We ran DD-PBE0 on HSE06 geometries on a vacancy–Sc defect pair (V_C–Sc_Si) in 4H-SiC (4H polytype, charge -2, spin 1/2, on the hexagonal site of C and the quasi-cubic site of Si, about Cs symmetry, nucleus: Sc with 4 C at 2.18 to 2.95 Å, part of the defect and with the most spin) and found that its atomic spin population (Voronoi partitioning) is 0.213 electrons.

We ran r²SCAN on HSE06 geometries on a Si–Si defect pair (Si_Hf–Si_Hf) in tetragonal HfSiO₄ (I4₁/amd) (charge +2, spin 1, about C1 symmetry, nucleus: Si with 4 O at 1.60 to 1.71 Å, part of the defect, 7.06 Å from the atom with the most spin) and found that its atomic spin population (Voronoi partitioning) is 0.000 electrons.

When a substitutional vanadium impurity at the La site in hexagonal La₂O₃ (charge 0, spin 1, about C3v symmetry, nucleus: La with 7 O at 2.36 to 2.75 Å, 3.93 Å from the atom with the most spin, mean of 6 alike) is calculated with DD-PBE0 on HSE06 geometries, the atomic spin population (Voronoi partitioning) is 0.001 electrons.

We ran r²SCAN on HSE06 geometries on Al on Hf's site next to interstitial H in HfO2 (Pca21) (charge -1, spin 1/2, about C1 symmetry, nucleus: Hf with 7 O at 2.05 to 2.23 Å, 3.44 Å from the atom with the most spin) (remark: this charge is never the stable one; the electron may be partly the host's own) and found that its atomic spin population (Voronoi partitioning) is 0.021 electrons.

We ran PBEsol on HSE06 geometries on a P–Fe defect pair (P_N–Fe_Ga) in GaN (charge +1, spin 2, about C3v symmetry, nucleus: P with 1 Fe at 2.22 Å and 3 Ga at 2.26 Å, part of the defect, 2.22 Å from the atom with the most spin) (remark: may be spin-contaminated) and found that its atomic spin population (Voronoi partitioning) is -0.040 electrons.

We ran r²SCAN on HSE06 geometries on N on As's site next to S on As's site in zinc-blende GaAs (F-43m) (charge 0, spin 1/2, about Cs symmetry, nucleus: Ga with 1 S at 2.42 Å and 3 As at 2.44 to 2.45 Å, 4.46 Å from the atom with the most spin) (remark: this charge is never the stable one; probably depends on the cell's size) and found that its atomic spin population (Voronoi partitioning) is 0.028 electrons.

When Be on Al's site next to Zr on Al's site in wurtzite AlN (P63mc) (charge +1, spin 1/2, about C1 symmetry, nucleus: Zr with 5 N at 2.02 to 2.90 Å, part of the defect, 3.79 Å from the atom with the most spin) is calculated with r²SCAN on HSE06 geometries, the atomic spin population (Voronoi partitioning) is -0.001 electrons.

We ran HSE06 on a substitutional Na impurity at the In site in InP (charge -1, spin 1/2, about C3v symmetry, nucleus: P with 4 In at 2.56 Å, 3.86 Å from the atom with the most spin, mean of 3 alike) and found that its atomic spin population (Voronoi partitioning) is 0.048 electrons, its spin-up minus spin-down s occupation in the atom's PAW sphere is 0.002 electrons and its net p-electron spin within the atom's projector augmented-wave sphere is 0.028 electrons.

When a substitutional Tc impurity at the Si site in zinc blende SiGe (an ordered alloy, charge 0, spin 1/2, about D2d symmetry, nucleus: Si with 4 Ge at 2.40 to 2.41 Å, 3.93 Å from the atom with the most spin, mean of 8 alike) is calculated with PBEsol on HSE06 geometries (remark: another electronic state than HSE06's; not a gapped ground state in this method), the atomic spin population (Voronoi partitioning) is 0.003 electrons.

When a substitutional Ag impurity at the Ga site in beta-Ga₂O₃ (charge -1, spin 1/2, on the Ga site with 6 O at a mean 2.00 Å, about C1 symmetry, nucleus: Ag with 6 O at 2.08 to 2.41 Å, part of the defect and with the most spin) is calculated with DD-PBE0 on HSE06 geometries, the atomic spin population (Voronoi partitioning) is 0.566 electrons.

We ran HSE06 on a Co–In defect pair (Coᵢ–In_Si) in Si (charge 0, spin 1, about C3v symmetry, nucleus: In with 4 Si at 2.47 to 2.59 Å and 1 Co at 2.57 Å, part of the defect, 2.57 Å from the atom with the most spin) and found that its atomic spin population (Voronoi partitioning) is 0.044 electrons, its spin-up minus spin-down s occupation in the atom's PAW sphere is 0.001 electrons, its net p-electron spin within the atom's projector augmented-wave sphere is 0.049 electrons and its d contribution to the site's PAW-sphere spin magnetisation is -0.005 electrons.

We ran HSE06 on Pd on Ti's site in rutile TiO2 (P42/mnm) (charge +1, spin 1/2, about C1 symmetry, nucleus: Ti with 6 O at 1.89 to 2.04 Å, 4.57 Å from the atom with the most spin) (remark: a lower, rearranged state exists) and found that its atomic spin population (Voronoi partitioning) is 0.000 electrons.

We ran HSE06 on a substitutional Li impurity at the Ga site in GaP (charge -1, spin 1/2, about C3v symmetry, nucleus: P with 3 Ga at 2.34 Å and 1 Li at 2.54 Å, with the most spin) and found that its atomic spin population (Voronoi partitioning) is 0.443 electrons, its spin-up minus spin-down s occupation in the atom's PAW sphere is 0.011 electrons and its net p-electron spin within the atom's projector augmented-wave sphere is 0.255 electrons.

We ran PBEsol on HSE06 geometries on an Y–Mg defect pair (Y_Hf–Mg_Hf) in ZrHfO₄ (Pc) (polar orthorhombic phase, Hf and Zr in alternate (001) planes, charge 0, spin 1/2, about C1 symmetry, nucleus: Hf with 8 O at 2.04 to 2.63 Å, 2.63 Å from the atom with the most spin) (remark: a lower, rearranged state exists) and found that its atomic spin population (Voronoi partitioning) is -0.007 electrons.

We ran HSE06 on a N–C defect pair (N_Ge–C_Ge) in Ge (at the measured lattice, charge 0, spin 1/2, about C3v symmetry, nucleus: Ge with 4 Ge at 2.44 to 2.47 Å, 3.54 Å from the atom with the most spin, mean of 3 alike) and found that its atomic spin population (Voronoi partitioning) is 0.042 electrons, its spin-up minus spin-down s occupation in the atom's PAW sphere is 0.005 electrons, its net p-electron spin within the atom's projector augmented-wave sphere is 0.024 electrons and its d contribution to the site's PAW-sphere spin magnetisation is 0.001 electrons.

We ran r²SCAN on HSE06 geometries on a Si–C defect pair (Si_N–C_N) in beta-Si₃N₄ (charge -1, spin 1/2, on the N site with 3 Si at a mean 1.73 Å and the N site with 3 Si at a mean 1.73 Å, about C1 symmetry, nucleus: Si with 1 C at 1.95 Å and 3 Si at 2.11 to 2.19 Å, part of the defect, 2.11 Å from the atom with the most spin) (remark: this charge is never the stable one) and found that its atomic spin population (Voronoi partitioning) is 0.170 electrons.

When a Ga–Al defect pair (Ga_Sn–Al_Sn) in rutile SnO₂ (charge -1, spin 1/2, about Cs symmetry, nucleus: Sn with 6 O at 2.04 to 2.11 Å, 3.6 Å from the atom with the most spin) is calculated with r²SCAN on HSE06 geometries, the atomic spin population (Voronoi partitioning) is -0.001 electrons.

We ran HSE06 on a vacancy–Hf defect pair (V_O–Hf_Al) in α-Al₂O₃ (R3̄c) (charge 0, spin 1/2, about C1 symmetry, nucleus: Hf with 5 O at 2.02 to 2.34 Å, part of the defect and with the most spin) and found that its atomic spin population (Voronoi partitioning) is 0.527 electrons, its spin-up minus spin-down s occupation in the atom's PAW sphere is 0.004 electrons, its net p-electron spin within the atom's projector augmented-wave sphere is 0.011 electrons and its d contribution to the site's PAW-sphere spin magnetisation is 0.433 electrons.

We ran PBEsol on HSE06 geometries on a substitutional Mn impurity at the Ti site in tetragonal TiSrO₃ (charge -1, spin 2, about C1 symmetry, nucleus: Ti with 6 O at 1.80 to 2.05 Å, 3.89 Å from the atom with the most spin) (remark: some of the distortion may be the host's own) and found that its atomic spin population (Voronoi partitioning) is 0.043 electrons.

We ran r²SCAN on HSE06 geometries on a H–Nb defect pair (Hᵢ–Nb_Zr) in monoclinic ZrO₂ (charge -1, spin 1/2, about C1 symmetry, nucleus: O with 3 Zr at 2.15 to 2.20 Å, 1 H at 2.26 Å and 1 Nb at 2.26 Å, 2.26 Å from the atom with the most spin) and found that its atomic spin population (Voronoi partitioning) is 0.015 electrons.

We ran DD-PBE0 on HSE06 geometries on Nb at a substitutional site in cubic C (Fd3̄m) (charge -1, spin 1, about Td symmetry, nucleus: Nb with 12 C at 1.90 to 2.59 Å, part of the defect and with the most spin) and found that its atomic spin population (Voronoi partitioning) is 1.225 electrons.

We ran r²SCAN on HSE06 geometries on a substitutional Ag impurity at the Si site in low quartz (SiO₂) (charge +1, spin 1, about C1 symmetry, nucleus: Ag with 4 O at 1.89 to 2.23 Å, part of the defect, 2.23 Å from the atom with the most spin) (remark: a lower, rearranged state exists; may be spin-contaminated) and found that its atomic spin population (Voronoi partitioning) is 0.062 electrons.